Simulation summary

We ran HSE06 hybrid DFT on a Zr-for-Zn substitution (Zr_Zn) in O₄SiZn₂-II (site fraction 1/8) and found that its energy of substitution is -1.1 eV.
When a film with its surfaces parallel to the (100) planes of Al₂CaZn₂ (~8 Å thick) is calculated with r2SCAN meta-GGA (remark: doubtful), the work function Φ is 4.0 eV.
We ran HSE06+D3(BJ) on a neutral Hf vacancy (V_Hf) (site 1 of 3) in Hf₃Se₉TeTi₂ (space group No. 156) (cell size N_atoms = 45) and found that its electronic DOS in a window of about ±0.4 eV centered on the Fermi energy is 0.224 states/eV per atom.
When a Cr-for-Ti substitution (Cr_Ti) (15-fold site) in D88 Si₃Ti₅ (site fraction 1/20) is calculated with PET-OMat-S (machine-learned potential), the energy of substitution is 1.3 eV.
When a GaRh₃(100) slab (space group No. 59) (t_film = 8.7 Å) is calculated with DFT-LDA (remark: doubtful: it includes the strain energy of another functional's geometry), the surface formation energy is 2.0 J/m2.
We ran MS0 on an AlGaSb₂(110) slab (space group No. 122) (t_film = 8.7 Å) (remark: doubtful: it includes the strain energy of another functional's geometry) and found that its surface formation energy is 0.6 J/m2.
When a NSc₃Si(100) slab (space group No. 127) (t_film = 12.1 Å) is calculated with r2SCAN meta-GGA, the work function Φ is 2.5 eV.
We ran r²SCAN+rVV10 on a Hg-for-Ga substitution (Hg_Ga) in L12 Fe₃Ga (space group No. 221) (site fraction 1/8) and found that its electronic DOS in a window of about ±0.4 eV centered on the Fermi energy is 0.499 states/eV per atom, its spin polarization near the Fermi level is -48.92 %, its net μ_spin per cell is 59.06 μ_B and its maximum local spin moment is 2.655 μ_B.
When MoNb₂Zr (space group No. 123) is calculated with HSE06 hybrid DFT, the calculated band gap is 0.0 eV.
When Ga₄SSeSi₂ (space group No. 82) is calculated with HSE06 hybrid DFT, the volume is 22 Å^3/atom.
When an AuO₆Sc₃(100) slab (space group No. 2) (t_film = 12.7 Å) is calculated with HSE06 hybrid DFT, the CBM depth below vacuum is 2.9 eV.
We ran GAM on a CCaFO₃Rb(112̄0) slab (space group No. 187) (t_film = 5.1 Å) and found that its calculated E_g (direct) is 3.754 eV.
We ran r²SCAN-L on a neutral Li vacancy (V_Li) in AgIr₂LiO₆ (space group No. 146) (40 atoms per supercell, pure elements as reference) (remark: doubtful: it includes the strain energy of another functional's geometry) and found that its E_f is 3.8 eV.
When CuNb₅O₆ (space group No. 123) (far configuration) is calculated with DFT (PBEsol), the minimum Cu–Cu separation is 4.092 Å.
We ran r2SCAN meta-GGA on neutral interstitial H (Hᵢ) in Cr₄W (space group No. 87) (cell size N_atoms = 25) and found that its electronic DOS in a window of about ±0.4 eV centered on the Fermi energy is 0.666 states/eV per atom.
We ran HSE06 hybrid DFT on AsB₅N₄ (space group No. 44) and found that its electronic DOS in a window of about ±0.4 eV centered on the Fermi energy is 0.007 states/eV per atom.
When an AuCo₂Hf₂(100) slab (space group No. 127) (t_film = 3.5 Å) is calculated with HSE03, the net magnetization is 0.2 Bohr magnetons per atom.
When a CoMoNb₂(110) slab (space group No. 225) (t_film = 8.8 Å) is calculated with HSE06 hybrid DFT (remark: doubtful), the work function Φ is 4.4 eV.
We ran r²SCAN+rVV10 on a Br-for-Cl substitution (Br_Cl) in cubic perovskite Cl₃MnTl (site fraction 1/18) (remark: doubtful: it includes the strain energy of another functional's geometry) and found that its energy of substitution is 0.4 eV.
We ran vdW-DF2 on a neutral Ni vacancy (V_Ni) in Ca₂Ni₂Zn (space group No. 71) (cell size N_atoms = 40) and found that its electronic DOS in a window of about ±0.4 eV centered on the Fermi energy is 0.547 states/eV per atom.
We ran r²SCAN+D3(BJ)-ATM on an Al₃AsGa₂Sb₄(010) slab (space group No. 8) (t_film = 8.6 Å) and found that its CBM depth below vacuum is 4.0 eV.
We ran BEEF-vdW on a Ca₂O₈Ti₃(110) slab (space group No. 12) (t_film = 15.7 Å) and found that its calculated E_g (direct) is 2.883 eV.
We ran mTASK on Ga₂SSe (space group No. 166) and found that its calculated width of the largest electronic gap close to E_F is 2.459 eV and its calculated gap between the highest occupied and lowest unoccupied levels is 2.459 eV.
We ran BEEF-vdW on a neutral Si-on-P antisite defect (Si_P) in Hf₆PSi₂ (space group No. 157) (cell size N_atoms = 54) and found that its electronic DOS in a window of about ±0.4 eV centered on the Fermi energy is 0.380 states/eV per atom.
When the (101) surface of BaRhB (space group P4/nmm) (10.8 Å film) is calculated with DFT (PBEsol) (remark: doubtful), the electronic DOS in a window of about ±0.2 eV centered on the Fermi energy is 0.769 states/eV per atom.
We ran DFT (PBEsol) on the (110) surface of Cd2SSe (space group I41/amd) (5.9 Å film) and found that its surface formation energy is 0.7 J/m2.
When a film with its surfaces parallel to the (110) planes of MgPt₂Y (around 7 angstroms thick, outermost magnesium swapped out for cadmium) is calculated with DFT (PBEsol), the calculated band gap is 0.0 eV.
When a neutral Zn vacancy (V_Zn) (site 3 of 6) in SSe₂Te₃Zn₆ (space group No. 6) (cell size N_atoms = 24) is calculated with r2SCAN meta-GGA (remark: doubtful: the moment doesn't fit the electron count, so bands are partly filled on this k-mesh), the net μ_spin per cell is 1.037 μ_B and the maximum local spin moment is 0.180 μ_B.
We ran DFT (PBEsol) on a neutral O vacancy (V_O) (next to 1 In and 1 Sb) in Ba₃InO₉Sb₂ (space group No. 164) (45 atoms per supercell, pure elements as reference) and found that its E_f is 3.5 eV.
When an Ag₃Al₃Cu₂(112̄0) slab (space group No. 156) (t_film = 5.7 Å) is calculated with r2SCAN meta-GGA, the calculated band gap is 0.0 eV.
We ran r2SCAN meta-GGA on CaVB4 (space group P6/mmm) and found that its volume is 10 Å^3/atom.
We ran MS-B86bl on a Mg-for-Mo substitution (Mg_Mo) in WC-type MoN (site fraction 1/27) and found that its electronic DOS in a window of about ±0.4 eV centered on the Fermi energy is 0.519 states/eV per atom.